Q: What does DFT-r2SCAN give for NaCuTe in P4/nmm?
A: The formation energy of the most stable exchange antisite pair is 1.08 eV.

Task: estimate the DFT-r2SCAN result for Fe5Ni3 in P4/mmm (elements: metals).
Answer: formation energy of the most stable exchange antisite pair 0.13 eV

Task: estimate the r2SCAN+rVV10 result for Ag2HgSiTeSe3 in P1 (elements: metals).
Answer: formation energy of the most stable exchange antisite pair 0.18 eV

Task: estimate the DFT-r2SCAN result for Y3Fe2Ge7 in Cmmm.
Answer: formation energy of the most stable exchange antisite pair 1.38 eV

Q: What does DFT-r2SCAN give for Mn3Ni12Cu in P4/mmm?
A: The formation energy of the most stable exchange antisite pair is -0.10 eV.

Task: estimate the DFT-r2SCAN result for CuAlSnS4 in Imma.
Answer: formation energy of the most stable exchange antisite pair 0.03 eV

Task: estimate the r2SCAN+rVV10 result for FeRhSb6 in C2/m.
Answer: formation energy of the most stable exchange antisite pair 0.02 eV

Task: estimate the r2SCAN+rVV10 result for Mg2In2Te5 in P-3m1.
Answer: formation energy of the most stable exchange antisite pair 0.05 eV

Q: What does DFT-r2SCAN give for SmRhIn in P-62m?
A: The formation energy of the most stable exchange antisite pair is 1.52 eV.

Task: estimate the DFT-r2SCAN result for Ca3Ir2Ge2 in Pbcm.
Answer: formation energy of the most stable exchange antisite pair 1.62 eV

Task: estimate the DFT-r2SCAN result for Ni8Si in I4/mmm.
Answer: formation energy of the most stable exchange antisite pair 0.11 eV

Task: estimate the DFT-r2SCAN result for Si2Te in Pmmn (elements: metals).
Answer: formation energy of the most stable exchange antisite pair 1.87 eV